Task: estimate the r2SCAN meta-GGA result for the (111) surface of Nb15SiB16 (Cmm2).
Answer: surface energy 3.08 J/m²